Q: What does r²SCAN give for TiOF (No. 31)?
A: The ρ is 3.96 g/cm^3, the E_hull (compound itself excluded from the hull) is 34 meV atom⁻¹ and the cohesive energy is 6.15 eV atom⁻¹.
Measurements on TiOF (rutile, P42/mnm) find a density of 4.22 g/cm³ (X-ray density, X-ray cell).

Q: What does r2SCAN+rVV10, averaged at 300 K give for Mn₄Se₃S (No. 221)?
A: The ⟨mh*⟩ is 0.56 m0.

Task: estimate the r2SCAN+rVV10, for the best-conducting or the mean polarisation result for Cu₃Te₂Se (No. 25).
Answer: lowest plasmon resonance energy (max-conductivity or avg. polarization) 2.05 eV

Task: estimate the r²SCAN result for Y2IrPtP2 (Imm2) (no spin).
Answer: volume per atom 19 Å3/atom

Task: estimate the strained cells' stresses (r2SCAN+D4) result for Bi2SeS2 (R-3m) (temperature: 300, bands: hse06, carriers: electrons, doping: 19).
Answer: P-wave modulus M as provided to AMSET 57 GPa

Task: estimate the r2SCAN+rVV10 result for Y₄Nb₃O₁₂(AsO₄) (No. 5).
Answer: heat of formation -3.3 eV atom⁻¹

Q: What does r2SCAN, from the optical spectrum give for ZrVSb (I4/mmm)?
A: The free-carrier plasma energy is 2.55 eV.

Q: What does r2SCAN+rVV10 give for Ta2Co (I4/mcm)?
A: The ρ is 15.36 g/cm^3, the E_hull (compound itself excluded from the hull) is -47 meV atom⁻¹, the cohesive energy is 7.41 eV atom⁻¹ and the density of states at the Fermi level is 0.78 per eV per atom.

Q: What does r²SCAN give for PrAgSb₂ (No. 129)?
A: The volume per atom is 26 Å3/atom.

Task: estimate the PBEsol result for Ta₅Mo₂Re (No. 99).
Answer: intrinsic (phonon-limited) resistivity along the easy transport direction at 300 K 6.78 micro-ohm cm, ratio of the largest to the smallest principal resistivity 2.23 and electrical resistivity of a square nanowire 8 nm wide at 300 K 15.0 micro-ohm cm

Q: What does r²SCAN give for ThNi2P2 (P4/nmm)?
A: The solar absorptance of a flat surface is 49 %, the −Re(ε)/Im(ε) at a wavelength of 633 nm is 0.00, the reflectivity at 633 nm is 50 %, the reflectance difference between polarizations at 633 nm is 8 points, the ratio of the two largest principal plasma energies (smaller/larger) is 1 and the T_vis (daylight, 10 nm thick film) is 24 %.

Q: What does r2SCAN, of the electrons alone, at long wavelengths give for CdCN₂ (No. 166)?
A: The birefringence is 0.653 and the index of refraction is 2.039.

Task: estimate the r²SCAN result for NaCu₃O₂ (No. 166).
Answer: magnetic moment per atom 0.0 μB per atom

Task: estimate the HSE06 result for ScTaS₄ (No. 10).
Answer: calculated VBM–CBM gap 0.7 eV

Task: estimate the r2SCAN+rVV10 result for Ca₃MgPt₂ (No. 11).
Answer: heat of formation -0.8 eV atom⁻¹

Task: estimate the HSE06 result for Mg2GeO4 (P4122).
Answer: heat of formation -2.4 eV atom⁻¹

Task: estimate the r²SCAN result for Lu2RhIr (P4/mmm) (remark: the magnetic order is undecided).
Answer: magnetic moment per atom 0.0 μB per atom

Task: estimate the self-consistent phonons (a learned potential corrected by PBEsol, on DFT's structure as the potential relaxed it when warm) result for AgGe2SbTe4 (R3m) (temperature: 300).
Answer: SCPH static-limit frequency of the lowest superlattice phonon at 300 K with a potential corrected to the PBEsol level 20 cm-1, static frequency ω of the lowest-lying unit-cell-doubling phonon at T = 300 K by SCPH on a PBEsol-corrected potential 20 cm-1, static frequency ω of the lowest-lying q = 0 optical phonon at T = 300 K by SCPH on a PBEsol-corrected potential 47 cm-1, lowest static ω_opt(Γ) if that mode is polar (SCPH, 300 K, PBEsol-corrected potential) 47 cm-1, SCPH anharmonicity score at 300 K for the structure relaxed by a PBEsol-corrected machine-learned interatomic potential 0.36 and average atomic volume at 300 K calculated within SCPH on a PBEsol-corrected potential 26.91 Å3/atom

Q: What does r2SCAN, of the electrons alone, at long wavelengths give for ThVN₃ (No. 46)?
A: The index of refraction is 3.730 and the birefringence is 0.551.

Task: estimate the r2SCAN+D4 result for NbNBr2 (P21/m).
Answer: calculated Kane energy parameter of the lowest vertical band-to-band transition 0.00 eV

Q: What does r²SCAN give for LiLaSnGe (No. 63)?
A: The heat of formation is -0.7 eV atom⁻¹.

Q: What does HSE06 give for TiNbSbO6 (C2)?
A: The calculated VBM–CBM gap is 3.3 eV.

Q: What does PBEsol give for BaPd₂Al₅ (No. 71) (wavelength: 633, thickness: 10)?
A: The lowest principal plasma energy is 3.90 eV, the ratio of the two largest principal plasma energies (smaller/larger) is 0.85, the reflectivity at 633 nm is 57 %, the −Re(ε)/Im(ε) at a wavelength of 633 nm is 0.14, the L* value is 81 and the a* is -2.

Task: estimate the PBEsol result for NaCa₂Cu₆Ge₆ (No. 139).
Answer: magnetic moment per atom 0.0 μB per atom